First-principles data

K5AuO2S (P4/mmm) by mBJ → calculated band-gap energy 3.44 eV
Tl3AsSe3 (R3m), at 0.5 GPa by HSE06 (remark: without LO-TO splitting) → highest optical phonon frequency at Γ 250 cm^-1
SnZn₂SiAs₄ (I4̄, #82) by LDA → calculated band-gap energy 0.55 eV
CaO2 (Immm) by optB88-vdW → atomic volume 13.0 Å3/atom
Cu₃W₄ (P6/mmm, #191) by HSE06 (remark: doubtful: it includes the strain energy of another functional's geometry) → formation energy from the elements 0.44 eV per atom
wurtzite BeO (P63mc), +1% uniaxial strain along [1-100] by SG4 → lowest zone-center optical phonon frequency (negative if imaginary) 321.8 cm^-1, ε∞ (isotropic average) 3.141, mean long-wavelength refractive index 1.772; vs experiment: unstrained BeO (P63mc): electronic permittivity = 3 (optical dielectric constant); unstrained BeO (bromellite (wurtzite type), P63mc): refractive index = 1.719 (at 589 nm)
WC-type ZrSe by GFN1-xTB (tight binding) → density of states within about 0.4 eV of the Fermi energy 2.943 states/eV per atom
MoV2S4Se2 (P-3m1) by vdW-DF2 → magnetic moment per atom 0.23 Bohr magnetons per atom
SnGaCuTe₄ (I4̄, #82), in the CuAlSnTe₄ lattice by r2SCAN (remark: without LO-TO splitting) → highest optical phonon frequency at Γ 198 cm^-1
NbTa₂AsN₂ (Amm2, #38) by r2SCAN → density of states within about 0.2 eV of the Fermi energy 0.068 states/eV per atom
PtRuZrSc (F4̄3m, #216), -1% isotropic strain within the (001) plane by PET-OMat-S (machine-learned potential) (remark: without LO-TO splitting) → highest optical phonon frequency at Γ 240 cm^-1
ScFe₂WN (P4/mmm, #123) by PBEsol → density of states within about 0.4 eV of the Fermi energy 0.854 states/eV per atom, Voigt–Reuss–Hill shear modulus 90.94 GPa, Young's modulus (Voigt–Reuss–Hill average) 236.6 GPa, highest Gamma-point phonon wavenumber of the calculated cell 787.3 cm^-1, max. atomic spin moment ms 1.461 μB, Voigt-Reuss-Hill Poisson ratio ν_VRH 0.301